First-principles data

According to DD-PBE0 on HSE06 geometries, vanadium (V, which isn't a vacancy) on B's site in BN (F-43m) (charge +1, spin 1/2, about D2d symmetry, nucleus: B with 4 N at 1.56 to 1.57 Å, 3.62 Å from the atom with the most spin, mean of 2 alike) has an isotropic ¹¹B hyperfine coupling a of 0.03 MHz, an axial ¹¹B hyperfine coupling b (A∥ = a + 2b) of 0.54 MHz, a quadrupole coupling eQVzz/h of ¹¹B of -0.13 MHz and a net spin on the atom (in its Voronoi cell) of 0.000 electrons.
At the PBEsol level, the band of the C-C stretch of CH3 bonded to C (mixed with the N-C stretch of CH2 bonded to C and N; Si-N stretch of NH bonded to Hf and Si; the lower in wavenumber of 2 such; 2 modes per cell) at the reacting site after the step N-H* + Hf(NEtMe)4 → N-Hf(NEtMe)3* + HNEtMe on (0001) face of beta-Si3N4 carrying 6.0 NH2 sites and 6.0 NH sites per nm² (simulation cell of 1.5 nm²) (remark: not checked against measurements; the product may have lower forms) shows an infrared intensity (per cell, field normal to the surface) of 17 km/mol.
At the r2SCAN on HSE06 geometries level, a silver dopant on a gallium site (Ag_Ga) in ZB GaAs (charge -1, spin 1/2, about C1 symmetry, nucleus: As with 3 Ga at 2.42 to 2.44 Å and 1 Ag at 2.55 Å, with the most spin) (remark: sensitive to the k-mesh) shows a net spin on the atom (in its Voronoi cell) of 0.255 electrons.
At the harmonic transition-state theory on RPBE//rev-vdW-DF2 level, the reaction CH3CH2I* → C2H5* + I* on Ru(0001) precovered with 0.6 cymene per nm² (1.59 nm² cell, cymene: p-cymene) (remark: any barrier to entering the layer is left out) shows a log10 of the reaction probability per collision from the gas (300 °C, if the layer doesn't block it) of -6.1.
At the r2SCAN level, osmium diffusion by exchange with a vacancy in WSi2 (#139) (substitutional on the W site, paired with V_W) shows a magnetic moment of Os (at the transition state) of 0 μB, a relaxation volume (at the transition state) of 6.6 Å³, a shortest Os-Si distance (at the transition state) of 2.56 Å and a shortest Os-W distance (at the transition state) of 3.11 Å.
At the r2SCAN molecular dynamics level, the recoil ejection of Si from the surface of (111)-oriented Si slab with each top Si atom singly terminated by Cl (Si given 14.1 eV along the outward surface normal, 4 Si-Si bonds to the rest of the surface, Δz = 2.83 Å below the highest atom, 1.15 nm² cell, 0 K, single run) shows a rise of the Si (at 49.03 fs) of 3.57 Å, a rise of the Si (at 57.19 fs) of 4.02 Å, a rise of the Si (at 67.77 fs) of 4.56 Å, a rise of the Si (at 80.15 fs) of 5.09 Å, a rise of the Si (at 92.57 fs) of 5.53 Å and a rise of the Si (at 110.62 fs) of 6.05 Å.
At the HSE06 level, a calcium dopant on a carbon site (Ca_C) in 4H-SiC (4H polytype, hexagonal C site, charge state +2, Ca relaxed off-center) (remark: rough, as its electronic state depends on the k-points) shows a distance from Ca to Si (the 3rd nearest Si among the neighbors of Ca and of its starting site) of 2.66 Å, a stretching force constant between Ca and Si (the 3rd nearest Si among the neighbors of Ca and of its starting site) of 7.1 eV/Å², a distance from Ca to Si (the 4th nearest Si among the neighbors of Ca and of its starting site) of 2.76 Å and a stretching force constant between Ca and Si (the 4th nearest Si among the neighbors of Ca and of its starting site) of 5.8 eV/Å².
According to PBEsol ΔSCF on r2SCAN+rVV10 geometries, a surface Hf atom (bonded to 6 O, and to F of the adsorbate; 1.2 Å below the adsorbate-free surface's top heavy atom) beside intact adsorbed BF3 on clean m-HfO2(001) (adsorbed at an areal density of 0.95/nm²) (remark: its lab check passed, but had no case like this; the surface is metastable, as it has a lower form; partly dissociated, with a bond stretched by over 18%; its calibration, in a metal, may not carry over; at best metastable, as a reacted form is lower; a bond of the surface opens; less sure for a transition metal in a compound) has a core-level Hf 4f7/2 binding energy (from the vacuum level of the adsorbate-free surface, calibrated to one measured line) of 21.93 eV.